r²SCAN gives Y2ScCu2 [P4/mbm] a lightness in the CIE L*a*b* color space of 78, a CIELAB red-green coordinate a* of 2, a CIE b* of 23 and a metric chroma C*ab of 23. r²SCAN gives Zn6PdHf2 [P-3m1, trigonal] a lightness in the CIE L*a*b* color space of 79, a CIELAB red-green coordinate a* of 3, a CIE b* of 7 and a metric chroma C*ab of 7.